ordered Sb2Se2.5S0.5 (Pmn21) by r2SCAN+D3(BJ) (remark: doubtful: it includes the strain energy of another functional's geometry) -> energy of mixing ΔE_mix (reference states: Sb2Se3 and Sb2S3, both in space group Pnma) 1.942 meV/atom